DFT results

An O atom (of a hydroxyl; neighbours Ga at 1.94 Å (which has 6 O), Ga at 2.07 Å (5 O), Zn at 2.50 Å (5 O); H at 0.972 Å; 0.97 Å from the defect) at interstitial H (charge -1; as a hydroxyl; nearest metals Ga at 2.4 Å, Ga at 2.5 Å, Zn at 2.5 Å, Ga at 2.6 Å and In at 2.7 Å) in amorphous InGaZnO4 (cooled at 3 K/ps) was studied in r²SCAN (remark: not checked against measurements; a learned potential made the glass; metals trap two of the electrons, and in HSE06 such forms are almost never as stable as charge +1; includes a lasting rearrangement of the glass; without the cell's charged background, about 0.2 eV higher per unit of positive charge; with the core hole its sign may differ), where its initial-state ΔBE(O 1s) vs. the O mean in the defect-free film equals 0.34 eV and its initial-state contribution to the O 1s binding energy shift, referenced to the same atom with no defect present equals 0.22 eV.